{"formula": "MgB2GeN4", "sg": "#121", "case": "+1.2% axial strain in the [100] direction", "xc": "r2SCAN", "lowest optical phonon frequency at Γ (imaginary shown as negative) [cm^-1]": 321.4, "average ε∞": 5.022, "isotropically averaged refractive index n(λ → ∞)": 2.241}
{"formula": "V4MoAl", "sg": "#123", "xc": "MACE-MPA-0 (machine-learned potential)", "modulus of rigidity (Hill average) [GPa]": 32.52, "Young's modulus (Voigt–Reuss–Hill average) [GPa]": 91.96, "stiffness matrix element C11 [GPa]": 273.4, "stiffness matrix element C12 [GPa]": 132.0, "stiffness matrix element C13 [GPa]": 139.4, "stiffness matrix element C33 [GPa]": 235.8}
{"formula": "Zr3MnO", "sg": "#221", "xc": "r2SCAN", "mass density [g/cm3]": 6.500, "mean nearest-neighbour (NN) spacing [Å]": 2.409, "a-axis lattice constant [Å]": 4.449, "average distance from the Mn site to its 12 nearest neighbors [Å]": 3.146}
{"formula": "ZnGe", "sg": "#8", "xc": "PET-MAD-S 1.6 (machine-learned potential)", "formation energy [eV per atom]": 0.19}
{"formula": "TaMoW6", "sg": "#123", "xc": "PBEsol", "bulk resistivity at room temperature [μΩ cm]": 5.4}
{"formula": "La3LuCu4O4", "sg": "#107", "xc": "r2SCAN", "remark": "without LO-TO splitting", "highest Γ-point phonon frequency [cm^-1]": 587}
{"formula": "Cu2CdGeTe2Se2", "sg": "Fmm2", "xc": "PET-MAD-S 1.6 (machine-learned potential)", "θD from elastic constants [K]": 211.1}
{"formula": "ScTaO4", "sg": "P2/c", "case": "on the lattice of ScBiO4", "xc": "r2SCAN", "mean nearest-neighbour (NN) spacing [Å]": 1.990, "average distance from the Ta site to its 6 nearest neighbors [Å]": 2.035}
{"formula": "Y2CoRu3P4", "sg": "#21", "case": "-1% (001) biaxial strain", "xc": "PBEsol+DMFT", "largest lasting magnetic moment of any d shell in the paramagnetic regime [μB]": 0.332, "largest instantaneous d-electron local moment [μB]": 1.438, "mass enhancement factor": 1.315}
{"formula": "ScMo2Si2", "sg": "P4/mbm", "case": "on the lattice of ScNb2Si2", "xc": "r2SCAN", "mean nearest-neighbour (NN) spacing [Å]": 2.596, "average distance from the Mo site to its 6 nearest neighbors [Å]": 2.659}
{"formula": "TiAgAl5", "sg": "#123", "xc": "HSE06", "mean atomic volume [Å^3/atom]": 17.0}
{"formula": "Y2SSe2", "sg": "#71", "xc": "r2SCAN", "formation energy [eV per atom]": -2.26}